{"formula": "cubic IrAsTe", "sg": "P2_13, cubic", "xc": "r²SCAN", "calculated band gap [eV]": 1.1}
{"formula": "rhombohedral Lu3AlO6", "sg": "R-3, rhombohedral", "case": "(21-31) face", "xc": "GGA-PBEsol", "surface energy [J/m2]": 1.4}
{"formula": "orthorhombic Ti4Cr2Ge5", "sg": "Ibam, orthorhombic", "case": "(010) face, nonmagnetic calculation", "xc": "GGA-PBEsol", "work function [eV]": 4.3}
{"formula": "hexagonal Zr5AgBi3", "sg": "P6_3/mcm, hexagonal", "case": "(10-10) face", "xc": "r²SCAN", "work function [eV]": 4.0}
{"formula": "tetragonal AgCd2GaTe4", "sg": "I-42m, tetragonal", "xc": "r²SCAN+rVV10", "magnetic moment [μB/atom]": 0.0}
{"formula": "orthorhombic Bi2MoO6", "sg": "Cmce, orthorhombic", "xc": "r²SCAN", "formation energy [eV/atom]": -1.7}
{"formula": "monoclinic Zn4Si2O7(OH)2", "sg": "Cm, monoclinic", "xc": "HSE", "calculated least direct gap [eV]": 5.27}
{"formula": "orthorhombic Co5B16", "sg": "Pmma, orthorhombic", "case": "(011) face, nonmagnetic calculation", "xc": "r²SCAN", "work function [eV]": 5.2}
{"formula": "hexagonal Ba3ScB9O18", "sg": "P6_3/m, hexagonal", "xc": "r²SCAN", "volume [Å³/atom]": 12}
{"formula": "cubic YTa3N6", "sg": "Ia-3, cubic", "case": "double counting: following, bands: r2scan, kelvin: 600", "xc": "r²SCAN+DMFT at 600 K", "magnetic ions' share of the states at the poorer edge of the gap by DMFT, taken as 0 if there is no gap or a wide band sets it [%]": 0.00}
{"formula": "triclinic Fe3Al3Ge2", "sg": "P-1, triclinic", "xc": "r²SCAN", "shear modulus [GPa]": 69, "Young's modulus [GPa]": 171}
{"formula": "Ti3CN2", "sg": "Immm", "xc": "r²SCAN", "calculated band gap [eV]": 0.0}